First-principles data

Within PBEsol, a Sn atom occupying a Tl lattice site in TlPO4 (thallium(III) phosphate) (space group Cmcm, no. 63) (1 in 6) is found to have an energy of substitution of -2.14 eV.

Within r2SCAN, a neutral Zn vacancy (6-fold site) in LaAu9Zn3 intermetallic (space group P-1, no. 2) (26-atom cell, from the pure elements) is found to have an energy of formation of 0.82 eV.